r2SCAN ΔSCF predicts that a tungsten monovacancy (V(W)) in 2H-WSe2 (2H polytype, at the measured lattice, charge 0, atom: W with 6 Se at 2.44 to 2.56 Å, 3.3 Å from the defect) (remark: such values missed their lab check, which had only other elements; the ground state's spin is unsure; less sure, as charge may have moved towards the hole) has a W 4f core-level shift relative to the perfect crystal of 0.16 eV and a final-state term of the W 4f CLS (referenced to the defect-free bulk) of -0.06 eV. r2SCAN ΔSCF predicts that carbon on the sulfur site (C(S)) in tungstenite (WS2) (P6_3/mmc) (2H polytype, at the measured lattice, charge -2, atom: W with 1 C at 2.03 Å and 5 S at 2.41 to 2.43 Å, 2.0 Å from the defect) (remark: such values missed their lab check, which had only other elements) has a W 4f core-level shift relative to the perfect crystal of -1.16 eV, a W 4f BE shift due to initial-state effects, relative to the perfect lattice of -1.21 eV and a final-state term of the W 4f CLS (referenced to the defect-free bulk) of 0.05 eV.